| formula | space group | method | remark | hole self-trapping energy [eV] |
|---|---|---|---|---|
| Mg₂HgZnS₄ | I4̄2m, tetragonal | r²SCAN+rVV10 | no self-trapped carrier was found | 0.00 |